DFT results

ωB97M-V/SMD//B3LYP-D4 with 12 explicit outer waters gives the aqueous species Mo(C5H7O2)(H2O)4²⁺ (octahedral, quartet, ligand bound by 2 carbonyl O; ligand, in any protonation state: acetylacetonate) a total intrinsic atomic orbital (IAO) charge on the outer waters of 0.63 e.

r²SCAN ΔSCF on r²SCAN+rVV10 geometries gives a Hf atom (bonded to 4 N, and to O of the surface) of intact adsorbed Hf(NMe2)4 on Si0.5Ge0.5(100), with OH on each dimer's Si and H on its Ge, on alternate sides of the row (coverage 0.82 per nm²) (remark: not checked against measurements; one random arrangement of the alloy; at best metastable, as a reacted form is lower; less sure, as electrons probably drifted into a level that the hole pulls down; less sure for a transition metal in a compound) a Hf 4f7/2 core-level shift referenced to Hf bound to 4 N in gaseous TDMAH of -0.10 eV and a core-hole screening contribution to the Hf 4f7/2 BE shift, referenced to Hf bonded to 4 N in gaseous tetrakis(dimethylamino)hafnium of -1.10 eV.